Computed values

1. α-cristobalite SiO$_{2}$(101) surface with 4.9 single silanol groups/nm², reaction O-H* + SiCl4 + NMe3 → O-SiCl3* + NMe3·HCl (first ligand exchange), A$_{cell}$ = 1.63 nm²: transition-state theory on r2SCAN+rVV10 (remark: this method missed its lab check on barriers; a lower path may exist) log10 of the rate constant of crossing the barrier in s⁻¹ (from the adsorbed state, 100 °C) 1.6, log10 of the rate constant of crossing the barrier in s⁻¹ (from the adsorbed state, 200 °C) 3.6, log10 of the rate constant of crossing the barrier in s⁻¹ (from the adsorbed state, 300 °C) 5.0, log10 of the rate constant of crossing the barrier in s⁻¹ (from the adsorbed state, 400 °C) 5.9
2. In$_{2}$O$_{3}$(111) (bixbyite, Ia-3, fluorinated surface, 10.1 F/nm²), etch step HF(g) → F (on 1 In) + H (on 1 O) (HF splitting its H-F bond, starting over In and O), 1.78 nm² slab cell: transition-state theory on r2SCAN+rVV10 (remark: not checked against measurements; a higher saddle may lie on the way; the surface has many forms, and lower ones may exist) log10 of the rate constant of crossing the barrier in s⁻¹ (from the adsorbed state, 25 °C) 2.8, log10 of the rate constant of crossing the barrier in s⁻¹ (from the adsorbed state, 250 °C) 7.2, log10 of the rate constant of crossing the barrier in s⁻¹ (from the adsorbed state, 600 °C) 9.5
3. Ta(110) at a terrace loading of 3.3 Br/nm², etch step *TaBr2 + *Br → TaBr3(g) (the Ta is an adatom, and takes Br from the terrace), 1.23 nm² slab cell: transition-state theory on rev-vdW-DF2//r2SCAN+rVV10 (remark: not checked against measurements; other bonds change too; the products lie above the transition state) log10 of the rate constant of crossing the barrier in s⁻¹ (25 °C) -1.3, log10 of the rate constant of crossing the barrier in s⁻¹ (250 °C) 4.6, log10 of the rate constant of crossing the barrier in s⁻¹ (600 °C) 7.7
4. bare GaAs(110) facet, reaction SiH3(NiPr2) → SiH3* + NiPr2* (dissociative adsorption), in-plane supercell area 1.35 nm²: transition-state theory on ωB97M-V//r2SCAN+rVV10 (remark: r2SCAN+rVV10 missed its lab check on barriers; a higher saddle may lie on the way) log10 of the rate constant of crossing the barrier in s⁻¹ (from the adsorbed state, 100 °C) -5.8, log10 of the rate constant of crossing the barrier in s⁻¹ (from the adsorbed state, 200 °C) -1.9, log10 of the rate constant of crossing the barrier in s⁻¹ (from the adsorbed state, 300 °C) 0.7, log10 of the rate constant of crossing the barrier in s⁻¹ (from the adsorbed state, 400 °C) 2.4
5. otherwise uncovered (110) surface of GaSb, reaction PHC(CH3)3* → PH* + H* + CH2C(CH3)2(g) (β-hydride elimination; the group's β H atom goes to a surface Sb atom that is three or more bonds from its site) at two bonded surface atoms (Ga-PHC(CH3)3 and Sb-H), in-plane supercell area 1.58 nm²: transition-state theory on RPBE//r2SCAN+rVV10 (remark: not checked against measurements; a lower path may exist; the products lie above the transition state) log10 of the rate constant of crossing the barrier in s⁻¹ (from the start of the path, 400 °C) -4.0, log10 of the rate constant of crossing the barrier in s⁻¹ (from the start of the path, 550 °C) -0.6, log10 of the rate constant of crossing the barrier in s⁻¹ (from the start of the path, 700 °C) 1.8
6. otherwise clean InP(110), reaction In(CH3)2* → InCH3* + CH3* (decomposition of an adsorbed fragment; the group's CH3 moves to a surface In atom that is bonded to its site, and its In atom bonds to a surface In atom that is bonded to its site) at two bonded surface atoms (In-CH3 and P-In(CH3)2), 1.47 nm² cell: transition-state theory on rev-vdW-DF2//r2SCAN+rVV10 (remark: r2SCAN+rVV10 missed its lab check on barriers; the surface rearranged as it relaxed) log10 of the rate constant of crossing the barrier in s⁻¹ (from the start of the path, 400 °C) 8.6, log10 of the rate constant of crossing the barrier in s⁻¹ (from the start of the path, 550 °C) 9.4, log10 of the rate constant of crossing the barrier in s⁻¹ (from the start of the path, 700 °C) 9.9
7. β-Si$_{3}$N$_{4}$(0001) with NH$_{2}$ at 6.0 × 10¹⁴ cm⁻² and NH at 6.0 × 10¹⁴ cm⁻², reaction N-SiMe(NMe2)2* + NH3 → N-SiMe(NH2)(NMe2)* + HNMe2 (co-reactant's ligand exchange; following N-H* + SiMe(NMe2)3 → N-SiMe(NMe2)2* + HNMe2; the grafted Si is bonded to one NH of the surface), A$_{cell}$ = 1.50 nm²: transition-state theory on HSE06-D3(BJ)//r2SCAN+rVV10 with a CCSD(T) cluster correction (remark: r2SCAN+rVV10 missed its lab check on barriers) log10 of the rate constant of crossing the barrier in s⁻¹ (from the adsorbed state, 300 °C) -4.2, log10 of the rate constant of crossing the barrier in s⁻¹ (from the adsorbed state, 400 °C) -2.0
8. otherwise clean GaN(10-10), reaction OH* + H* → O* + H2(g) (elimination from an adsorbed fragment; the group's H leaves with the other site's H, and its O atom bonds to that site) at two bonded surface atoms (Ga-OH and N-H), 1.32 nm² cell: transition-state theory on rev-vdW-DF2//r2SCAN+rVV10 (remark: not checked against measurements) log10 of the rate constant of crossing the barrier in s⁻¹ (700 °C) -9.5, log10 of the rate constant of crossing the barrier in s⁻¹ (900 °C) -5.7, log10 of the rate constant of crossing the barrier in s⁻¹ (1100 °C) -3.0
9. hydroxylated α-Al2O3(0001), with 15.3 bridging OH per nm², reaction O-H* + Co(iPr-amd)2 → O-Co(iPr-amd)* + HiPr-amd (first ligand exchange; iPr-amd = N,N'-diisopropylacetamidinato), 1.37 nm² cell: transition-state theory on ωB97M-V//r2SCAN+rVV10 (remark: r2SCAN+rVV10 missed its lab check on barriers; crowded by its periodic images; the products lie above the transition state) log10 of the rate constant of crossing the barrier in s⁻¹ (from the adsorbed state, 100 °C) 7.7, log10 of the rate constant of crossing the barrier in s⁻¹ (from the adsorbed state, 200 °C) 8.8, log10 of the rate constant of crossing the barrier in s⁻¹ (from the adsorbed state, 300 °C) 9.5, log10 of the rate constant of crossing the barrier in s⁻¹ (from the adsorbed state, 400 °C) 10.0
10. otherwise clean Si (001)-2×1 surface with +1.5% in-plane lattice strain, reaction SiH2Cl* → SiHCl* + H* (decomposition of an adsorbed fragment; the group's H moves to a surface Si atom that is two bonds from its site) at the two atoms of one dimer (Si-SiH2Cl and Si-Cl), in-plane supercell area 2.44 nm²: transition-state theory on RPBE//r2SCAN+rVV10 (remark: r2SCAN+rVV10 missed its lab check on barriers; a bare dimer is flat rather than buckled in some state; a spin crossing wasn't calculated; on this stretched face a flat dimer may be lower; the reference surface relaxed to a lower form) log10 of the rate constant of crossing the barrier in s⁻¹ (400 °C) 4.9, log10 of the rate constant of crossing the barrier in s⁻¹ (600 °C) 6.8, log10 of the rate constant of crossing the barrier in s⁻¹ (800 °C) 7.9, log10 of the rate constant of crossing the barrier in s⁻¹ (1000 °C) 8.8
11. amorphous Si2N2O with 1.7 NH2, 3.4 OH and 3.4 NH per nm², etch step (*NH)2(*O)Si(OH) + HF(g) → (*NH)2(*O)SiF + H2O(g) (HF replacing OH), at the Si that starts bonded to O at 1.62, O at 1.66, N at 1.70 and N at 1.73 Å, whose 1.62 Å bond breaks, 1.18 nm² cell: transition-state theory on HSE06-D3(BJ)//r2SCAN+rVV10 (remark: r2SCAN+rVV10 missed its lab check on barriers; its edge-sharing tetrahedra may be unusually reactive; one patch of a glass that a learned potential made; one site of one small amorphous model; the surface is metastable, as it has a lower form) log10 of the rate constant of crossing the barrier in s⁻¹ (from the adsorbed state, 25 °C) -14.3, log10 of the rate constant of crossing the barrier in s⁻¹ (from the adsorbed state, 250 °C) -2.8, log10 of the rate constant of crossing the barrier in s⁻¹ (from the adsorbed state, 600 °C) 3.3
12. germanium (100)-(2×1) surface passivated with one OH and one H per dimer, OH groups in a line on one side of the dimer row, reaction O-H* + TiCl4 → O-TiCl3* + HCl (first ligand exchange), in-plane supercell area 1.28 nm²: transition-state theory on HSE06-D3(BJ)//r2SCAN+rVV10 with a ωB97M-V cluster correction (remark: r2SCAN+rVV10 missed its lab check on barriers) log10 of the rate constant of crossing the barrier in s⁻¹ (from the adsorbed state, 100 °C) 3.2, log10 of the rate constant of crossing the barrier in s⁻¹ (from the adsorbed state, 200 °C) 5.2, log10 of the rate constant of crossing the barrier in s⁻¹ (from the adsorbed state, 300 °C) 6.5, log10 of the rate constant of crossing the barrier in s⁻¹ (from the adsorbed state, 400 °C) 7.4
13. otherwise clean Si(001)-2×1, reaction SiH2Cl* → SiH2* + Cl* (decomposition of an adsorbed fragment; the group's Cl moves to a surface Si atom that is three or more bonds from its site, and its Si atom bonds to a surface Si atom that is two bonds from its site) at the two atoms of one dimer (Si-SiH2Cl and Ge-Cl), 2.36 nm² cell: transition-state theory on r2SCAN+rVV10 (remark: this method missed its lab check on barriers; a state with two lone dangling bonds may have a lower, spin-polarized form; the reference surface relaxed to a lower form) log10 of the rate constant of crossing the barrier in s⁻¹ (400 °C) 7.6
14. chlorinated m-HfO$_{2}$($\bar{1}$11) with Cl coverages of 2.3 nm⁻² terminal and 6.9 nm⁻² bridging, etch step *HfCl2 + *O + HF(g) + HF(g) → *HfCl2-F + *O-H + HF(g), where F is shared with Hf (HF splitting its H-F bond over HfCl2 and O, with a second HF as the proton's relay), at a site where one Hf atom starts bonded to O at 1.98, O at 2.03, O at 2.06, O at 2.17, O at 2.31, Cl at 2.42, Cl at 2.73 Å, 1.31 nm² cell: transition-state theory on HSE06-D3(BJ)//r2SCAN+rVV10 (remark: not checked against measurements; a higher saddle may lie on the way; includes the strain of a crowded layer) log10 of the rate constant of crossing the barrier in s⁻¹ (from the adsorbed state, 25 °C) -13.4, log10 of the rate constant of crossing the barrier in s⁻¹ (from the adsorbed state, 250 °C) -3.3, log10 of the rate constant of crossing the barrier in s⁻¹ (from the adsorbed state, 600 °C) 2.1
15. 3C-SiC(001)-2×1 with H on all other surface sites, reaction H(g) + CH3* → CH4(g) (abstraction by a radical) at a surface Si atom, H on an adjacent Si, 1.52 nm² surface cell: transition-state theory on HSE06-D3(BJ)//r2SCAN+rVV10 (remark: r2SCAN+rVV10 missed its lab check on barriers; a higher saddle may lie on the way; the surface has already gained unpaired spins) log10 of the rate constant of crossing the barrier in s⁻¹ (from the adsorbed state, 1100 °C) 9.0, log10 of the rate constant of crossing the barrier in s⁻¹ (from the adsorbed state, 1350 °C) 9.8
16. clean m-ZrO$_{2}$($\bar{1}$11), ligand transfer O* + SiF4 → O-SiF3* + F*, which hands F to a top Zr atom (originally bonded to 6 O), 1.33 nm² slab cell: transition-state theory on ωB97M-V//r2SCAN+rVV10 (remark: not checked against measurements; a higher saddle may lie on the way; the saddle covers only a later part of the step) log10 of the rate constant of crossing the barrier in s⁻¹ (from the adsorbed state, 150 °C) 11.7, log10 of the rate constant of crossing the barrier in s⁻¹ (from the adsorbed state, 250 °C) 12.0, log10 of the rate constant of crossing the barrier in s⁻¹ (from the adsorbed state, 350 °C) 12.2
17. otherwise H-terminated diamond (110) surface, reaction B(CH3)3(g) → B(CH3)2* + CH3* (dissociative adsorption) at two bonded surface atoms (bare C and bare C), in-plane supercell area 1.07 nm²: transition-state theory on ωB97M-V//r2SCAN+rVV10 (remark: r2SCAN+rVV10 missed its lab check on barriers; a higher saddle may lie on the way) log10 of the rate constant of crossing the barrier in s⁻¹ (from the adsorbed state, 700 °C) 6.4, log10 of the rate constant of crossing the barrier in s⁻¹ (from the adsorbed state, 900 °C) 7.4, log10 of the rate constant of crossing the barrier in s⁻¹ (from the adsorbed state, 1100 °C) 8.1
18. otherwise uncovered (110) surface of InAs, reaction H* + H* → H2(g) (recombinative desorption) at two bonded surface atoms (In-H and As-H), in-plane supercell area 1.57 nm²: transition-state theory on rev-vdW-DF2//r2SCAN+rVV10 (remark: r2SCAN+rVV10 missed its lab check on barriers) log10 of the rate constant of crossing the barrier in s⁻¹ (400 °C) 4.3, log10 of the rate constant of crossing the barrier in s⁻¹ (550 °C) 5.9, log10 of the rate constant of crossing the barrier in s⁻¹ (700 °C) 7.0
19. bare (10$\bar{1}$0)-oriented AlN substrate, etch step *NH2 + *NH → *N + NH3(g) (NH3 forming from NH2 and a neighbouring NH; once the site has reacted with 3 HBr), A$_{cell}$ = 0.93 nm²: transition-state theory on RPBE//r2SCAN+rVV10 (remark: not checked against measurements; the initial surface may have a lower form; the products lie above the transition state) log10 of the rate constant of crossing the barrier in s⁻¹ (25 °C) -33.8, log10 of the rate constant of crossing the barrier in s⁻¹ (250 °C) -13.5, log10 of the rate constant of crossing the barrier in s⁻¹ (600 °C) -2.6
20. bare Al(111) surface, reaction WCl4* → WCl3* + Cl* (further dissociation; following WCl5 → WCl4* + Cl*; the grafted W is bonded to four Al of the surface), in-plane supercell area 1.10 nm²: transition-state theory on RPBE//r2SCAN+rVV10 (remark: not checked against measurements; a lower path may exist; the saddle may be that of another motion) log10 of the rate constant of crossing the barrier in s⁻¹ (100 °C) 8.7, log10 of the rate constant of crossing the barrier in s⁻¹ (200 °C) 9.7, log10 of the rate constant of crossing the barrier in s⁻¹ (300 °C) 10.4, log10 of the rate constant of crossing the barrier in s⁻¹ (400 °C) 10.9
21. pristine rutile SnO$_{2}$(110), ligand transfer O* + COCl2 → O-COCl* + Cl*, which hands Cl to a top Sn atom (originally bonded to 5 O), 1.29 nm² slab cell: transition-state theory on r2SCAN+rVV10 (remark: not checked against measurements; sensitive to the slab's thickness) log10 of the rate constant of crossing the barrier in s⁻¹ (from the start of the path, 150 °C) 10.2, log10 of the rate constant of crossing the barrier in s⁻¹ (from the start of the path, 250 °C) 10.5, log10 of the rate constant of crossing the barrier in s⁻¹ (from the start of the path, 350 °C) 10.7
22. (100) facet of HfF$_{4}$, ligand transfer F* + Ga(CH3)3 → CH3* + GaF(CH3)2, which hands CH3 to a top Hf atom (originally bonded to 6 F), 1.52 nm² slab cell: transition-state theory on r2SCAN+rVV10 (remark: this method missed its lab check on barriers; a lower path may exist; the products lie above the transition state) log10 of the rate constant of crossing the barrier in s⁻¹ (from the adsorbed state, 150 °C) 10.4, log10 of the rate constant of crossing the barrier in s⁻¹ (from the adsorbed state, 250 °C) 10.8, log10 of the rate constant of crossing the barrier in s⁻¹ (from the adsorbed state, 350 °C) 11.0
23. H-terminated InN(000$\bar{1}$), reaction Mg(C5H5)2(g) + H* → MgC5H5* + C5H6(g) (exchange with a surface group; the molecule's C atom bonds to the surface group's H atom, and the rest of the molecule stays on the surface) at a surface N atom, 0.75 ML H coverage, 1.30 nm² surface cell: transition-state theory on r2SCAN+rVV10 (remark: not checked against measurements; a lower path may exist; the saddle may be that of another motion) log10 of the rate constant of crossing the barrier in s⁻¹ (from the adsorbed state, 400 °C) 2.5, log10 of the rate constant of crossing the barrier in s⁻¹ (from the adsorbed state, 550 °C) 4.4, log10 of the rate constant of crossing the barrier in s⁻¹ (from the adsorbed state, 700 °C) 5.7